| compound | space group | case | theory | remark | result | observed |
|---|---|---|---|---|---|---|
| HgGaGeSi4As3 | P1, No. 1 | temperature: 300 | self-consistent phonons (a learned potential corrected by r2SCAN+rVV10, on DFT's structure as the potential relaxed it when warm) | - | lowest static frequency in the superlattice at 300 K by SCPH in a potential corrected to r2SCAN 36 cm⁻¹; static frequency of the softest mode that doubles the cell at 300 K by SCPH in a potential corrected to r2SCAN 39 cm⁻¹; static frequency of the lowest optical mode at Γ at 300 K by SCPH in a potential corrected to r2SCAN 57 cm⁻¹; static frequency of the lowest optical mode at Γ, if it's polar, at 300 K by SCPH in a potential corrected to r2SCAN 57 cm⁻¹; anharmonicity σ at 300 K by SCPH in a potential corrected to r2SCAN+rVV10 0.19; volume at 300 K by SCPH in a potential corrected to r2SCAN 22.38 Å³ per atom | - |
| SrYHf2N4 | Imma | - | r2SCAN, for the best-conducting or the mean polarisation | - | photon energy at which transitions between bands give an ε2 of 1 for the best-conducting or the mean polarisation 1.13 eV; energy of the lowest plasmon for the best-conducting or the mean polarisation 1.78 eV | - |
| L12 Pd3Sn | Pm-3m | (110) surface | r²SCAN | - | work function 4.60 eV | - |
| Zn2Sb3As | P2_1/c, No. 14 | temperature: 300 | Boltzmann equation in PET-MAD, on a structure that the potential relaxed and DFT didn't | - | mean lattice thermal conductivity at 300 K by the Boltzmann equation in a learned potential 6.59 W/(m K); lattice thermal conductivity in its best direction at 300 K by the Boltzmann equation in a learned potential 7.79 W/(m K); lattice thermal conductivity in its worst direction at 300 K by the Boltzmann equation in a learned potential 5.88 W/(m K); ratio of the best direction's lattice thermal conductivity to the worst's at 300 K by the Boltzmann equation in a learned potential 1.33; mean lattice thermal conductivity with one isotope of each element at 300 K by the Boltzmann equation in a learned potential 6.66 W/(m K); mean width of the phonons, as a share of their frequency, at 300 K by the Boltzmann equation in a learned potential 0.93 % | - |
| Ta2MoO6 (210) surface | P4_2/mnm, No. 136 | - | r²SCAN | may be polar | surface energy 1.52 J/m2 | - |
| Ti3Cu (100) surface | Pm-3n, No. 223 | - | GGA-PBEsol | - | work function 3.85 eV | - |
| GaGeAsSe | P6_3mc, No. 186 | start: r²SCAN | GW (G0W0@r2SCAN) | - | calculated band gap 1.38 eV | - |
| MgZnSi2N4 | P21 | temperature: 300, grain: 20 | Boltzmann equation in r2SCAN | - | mean lattice thermal conductivity at 300 K by the Boltzmann equation in r2SCAN 38.08 W/(m K); lattice thermal conductivity in its worst direction at 300 K by the Boltzmann equation in r2SCAN 36.02 W/(m K); ratio of the best direction's lattice thermal conductivity to the worst's at 300 K by the Boltzmann equation in r2SCAN 1.12; mean width of the phonons, as a share of their frequency, at 300 K by the Boltzmann equation in r2SCAN 0.59 %; share of the lattice thermal conductivity that is tunnelling between modes at 300 K by the Boltzmann equation in r2SCAN 0.62 %; mean lattice thermal conductivity in r2SCAN at 300 K in grains of 20 nm 5.3 W/(m K) | - |
| Hf(CN2)2 | Fddd | - | HSE | - | calculated band gap 3.62 eV | - |
| Y2Cu9Zn8 | R-3m, No. 166 | - | r²SCAN | - | volume 14.3 Å³/atom | - |
| Bi2Sb | P-3m1, No. 164 | - | r2SCAN+rVV10 | - | spin polarisation of the current, negative for the minority spin 0.00 %; root-mean-square Fermi velocity 16.71 10⁵ m/s; lowest plasma frequency of any direction 10.67 eV; resistivity times mean free path 7.4 10⁻¹⁶ Ω m²; resistivity times mean free path, along the best axis 7.3 10⁻¹⁶ Ω m²; resistivity times mean free path, along the worst axis 7.4 10⁻¹⁶ Ω m² | - |
| Ta10Ga5GeC2 | Amm2, No. 38 | - | r²SCAN | - | bulk modulus 212 GPa | - |
| SbSiSe3 | P2_1/c, No. 14 | - | HSE06+D3 | - | calculated least direct gap 2.01 eV; density 5.28 g/cm³; energy above competing phases 43 meV/atom | - |
| Ca5(BO3)3F | Cm, No. 8 | - | HSE | - | calculated least direct gap 6.04 eV | - |
| In2Ti2O7 (331) surface | Fd-3m, No. 227 | - | r²SCAN | - | surface energy 0.96 J/m2 | - |
| TlCuVO4 | Pna2_1, No. 33 | - | r2SCAN+U | - | bulk modulus 32 GPa | - |
| Y4RuS3 | Pm-3m, No. 221 | - | r²SCAN | - | calculated band gap 0.00 eV | - |
| NaCa2SbO | P4/mmm, No. 123 | - | HSE | - | complexity factor of the electrons in HSE06 1.3; electron mass in HSE06, in the lightest direction 0.10 mₑ; electron mass in HSE06, in the heaviest direction 0.45 mₑ; least vertical distance from the electrons' band to the next, near its edge, in HSE06 1.32 eV; assured complexity factor of the electrons in HSE06 1.3; assured density-of-states mass of the electrons in HSE06 0.26 mₑ | - |
| LaAcAs2 | R-3m, No. 166 | temperature: 300 | Boltzmann equation in PET-MAD, on a structure that the potential relaxed and DFT didn't | - | share of the lattice thermal conductivity that is tunnelling between modes at 300 K by the Boltzmann equation in a learned potential 0.46 %; share of the heat-carrying phonons' scattering that is by four-phonon collisions at 300 K by the Boltzmann equation in a learned potential 11.5 %; free path beyond which half of the heat is carried at 300 K by the Boltzmann equation in a learned potential 37.9 nm; lattice thermal conductivity along a at 300 K by the Boltzmann equation in a learned potential 8.81 W/(m K); lattice thermal conductivity along b at 300 K by the Boltzmann equation in a learned potential 8.81 W/(m K); lattice thermal conductivity along c at 300 K by the Boltzmann equation in a learned potential 8.04 W/(m K) | - |
| AuScO2 | R-3m, No. 166 | - | r²SCAN | - | density 8.24 g/cm³; energy above competing phases 18 meV/atom; cohesive energy 5.71 eV/atom | - |
| BaNd2MnSeS4 | I4/mcm, No. 140 | - | r²SCAN | - | formation energy -2.10 eV/atom | - |
| LiCuTe | F-43m | - | r²SCAN | - | density 5.48 g/cm³; energy above competing phases 77 meV/atom; cohesive energy 3.14 eV/atom | - |
| AgScSe2 | R-3m | - | r²SCAN | - | formation energy -1.25 eV/atom | - |
| Sb4Se5S (0001) surface | R-3m, No. 166 | - | r2SCAN+rVV10 | - | surface energy 0.16 J/m2 | - |
| Rh2InP | Pmmn, No. 59 | - | r²SCAN | - | volume 16.3 Å³/atom | - |
| La2MnHfO6 | P2_1/c, No. 14 | - | r2SCAN+U | - | bulk modulus 152 GPa | - |
| indium(III) sulfide (In2S3) | P3_112, No. 151 | temperature: 300, bands: hse06, carriers: electrons, doping: 19 | perturbation theory (r2SCAN) | - | electronic permittivity, as AMSET was given it 7.2 | - |
| Na2Ni5O10 | C2/m, No. 12 | - | r2SCAN+U | - | formation energy -1.09 eV/atom | - |
| tetragonal TmAgTe2 | - | carriers: holes | PBEsol, with HSE06's band energies | - | hole mobility from full matrix elements, along the best axis 110 cm²/(V s); hole mobility in the basal plane, where the crystal is tetragonal, trigonal or hexagonal 110 cm²/(V s); hole mobility along c, where the crystal is tetragonal, trigonal or hexagonal 110 cm²/(V s); weighted hole mobility, the mobility times the density-of-states mass to the power 3/2 27 cm²/(V s); momentum relaxation time of holes 26 fs; size of the Seebeck coefficient with 10¹⁸ holes per cm³, by that model 370 μV/K | - |
| GaCrVO4Br | C2/m, No. 12 | - | r2SCAN+U | - | calculated least direct gap 1.39 eV | - |
| zinc tungstate (ZnWO4) | P2/c, No. 13 | - | r2SCANh | - | static dielectric constant 17.3 | static permittivity = 16.6 |
| LiGa6Si | R-3m, No. 166 | - | HSE | - | calculated band gap 0.53 eV | - |